Calculated properties

We ran PBE on Sr2CaO3 in P-3m1 (under -2.4% of biaxial strain in the (0001) plane ({111} on the underlying cubic axes)) and found that its lattice constant a is 3.508 Å and its lattice constant c is 8.944 Å. We ran PBE+D3(BJ) on a two-dimensional crystal of AgSO3F in C2/m (1 layer) and found that its electron affinity is 4.5 eV. When a neutral missing Mo atom (VMo) (next to 3 S and 3 Te) in a sheet of Mo4SeS3Te4 (36-atom cell) is calculated with LDA (remark: doubtful: the moment doesn't fit the electron count, so bands are partly filled on this k-mesh), the net spin moment of the cell is 1.421 μB and the largest spin moment on one atom is 0.121 μB. We ran PBEsol+D3(BJ) on Sn2SiGeO8 in Pmmm and found that its hole mass (harmonic mean over directions) is 1.687 m_e and its highest zone-centre vibration of the computed cell is 874.2 cm⁻¹.